DFT results

optB88-vdW//rev-vdW-DF2 predicts that the reaction Ru(C2H5)Cp(CO)2* → Ru(CH3CH)Cp(CO)2* + H* on Ru(10-11) (remark: the same calculation in rev-vdW-DF2 missed its lab check) has an activation barrier from the adsorbed reactant of 0.48 eV and an energy of the transition state relative to the gas-phase reactant of -2.68 eV.